formula, space group, system, theory, result
Al2In5P7, "Cm, #8", "gallium substituting for aluminum (GaAl) (site 1 of 2), 1 in 6", PBEsol, lattice constant a 7.052 Å; lattice parameter b 4.071 Å; c-axis lattice parameter 23.42 Å; mean dopant-site bond length (CN = 4) 2.425 Å; relative change in volume per atom -0.011 %
VIr2RuO8, "Cmm2, #35", -, PBE, lattice constant a 6.400 Å; lattice parameter b 6.417 Å; c-axis lattice parameter 6.201 Å